Simulation summary

Cs3Zr7BCl20 (R-3c), (01-12) surface, 2 Cl termination above Zr, from the bulk band edges
functional: hybrid DFT (HSE06)
ionization energy: 5.13 eV

CeY3S6 (P2_1/m), (30-1) surface, S termination above 2 S
functional: DFT (r2SCAN)
filled surface states above valence top: 0.21 eV
empty surface states below conduction bottom: 0.17 eV
tensile surface stress averaged over directions: 1.1 N/m